DFT results

At the MACE-MPA-0 (machine-learned potential) level, a sheet of GaSe (-0.8% biaxial strain in its plane) shows a lowest zone-center optical phonon frequency (negative if imaginary) of 57.69 1/cm. At the PET-OMat-S (machine-learned potential) level, orthorhombic PtPdNiSi6 [Imm2, #44] shows a lowest zone-center optical phonon frequency (negative if imaginary) of 73.52 1/cm. According to PBEsol, rhombohedral TlBPAs [R3m, #160] (in the unit cell of InBPAs) has a lowest zone-center optical phonon frequency (negative if imaginary) of 38.34 1/cm. According to PBEsol, rock-salt BaS [Fm-3m, #225] (ε_[001] = +2%, uniaxial) has a lowest zone-center optical phonon frequency (negative if imaginary) of 118.6 1/cm and an orientationally averaged electronic relative permittivity ε_r,∞ of 4.963. In experiments on unstrained BaS (rock-salt, Fm-3m), the electronic permittivity is 4.5. At the Tersoff (force field) level, trigonal GeSi3 [P3m1, #156] (ε_[0001] = +1.6%, uniaxial) shows a lowest zone-center optical phonon frequency (negative if imaginary) of 147.4 1/cm. At the SevenNet-0 (machine-learned potential) level, tetragonal Au2HgSiTe4 [I-42m, #121] shows a lowest zone-center optical phonon frequency (negative if imaginary) of 15.44 1/cm. According to MACE-MPA-0 (machine-learned potential), Ti2Ge2TeO [P4mm] has a lowest zone-center optical phonon frequency (negative if imaginary) of -291.7 1/cm. According to PBE, CdZnSeTe [P3m1] (-0.5% biaxial strain in the (0001) plane) has a lowest zone-center optical phonon frequency (negative if imaginary) of -29.87 1/cm.